Q: What does r²SCAN give for ordered Sc-for-Ga substitution (1 per 2 Ga sites) in GaN in P63mc, hexagonal (wurtzite structure, neutral GaScN2 cell of symmetry P3m1, Sc fills whole (0001) planes, in tension along [0001], other stresses relaxed)?
A: The interatomic distance of the most elongated Sc-N neighbor pair at 0% strain in tension is 2.142 angstrom, the interatomic distance of the most elongated Sc-N neighbor pair at 1% strain in tension is 2.148 angstrom, the interatomic distance of the most elongated Sc-N neighbor pair at 2.5% strain in tension is 2.159 angstrom, the interatomic distance of the most elongated Sc-N neighbor pair at 5% strain in tension is 2.184 angstrom, the interatomic distance of the most elongated Sc-N neighbor pair at 7.5% strain in tension is 2.217 angstrom and the interatomic distance of the most elongated Sc-N neighbor pair at 10% strain in tension is 2.260 angstrom.